Computed values

Calculations on MoF6 on the rutile SnO2(110) facet, hydroxylated with 4.7 terminal and 4.7 bridging OH per nm² (molecular adsorption, coverage 0.78 nm⁻²) with r²SCAN+rVV10 (remark: not checked against measurements; depends on the slab's thickness) yield an adsorption energy (negative if bound) of -0.63 eV.

Calculations on the loss of one H atom from adsorbed CH2CHCHCHCHCHCC to the Cu(111) surface, leaving CHCHCHCHCHCHCC* and H* with harmonic transition-state theory on RPBE//rev-vdW-DF2 yield a log10 of the forward rate constant in s⁻¹ (200 °C) of -4.9, a log10 of the forward rate constant in s⁻¹ (300 °C) of -1.8, a log10 of the forward rate constant in s⁻¹ (400 °C) of 0.3 and a log10 of the backward rate constant in s⁻¹ (300 °C, per site at unit coverages) of 7.2.